Simulation summary

When a Ga atom (bonded to 5 O; to 6 O without the defect; 2.06 Å from the defect) at an O vacancy (charge 0; the missing O was bonded to 2 In, 1 Ga and 1 Zn; nearest metals Zn at 1.5 Å, In at 1.9 Å, Ga at 2.1 Å, In at 3.0 Å and Ga at 3.6 Å) in amorphous InGaZnO4 (cooled at 3 K/ps) is calculated with HSE06 on r2SCAN geometries (remark: such values missed their lab check; a learned potential made the glass; includes a lasting rearrangement of the glass; the sign means little, as η is near 1), the NQCC C_Q for Ga-71 is -17.8 MHz.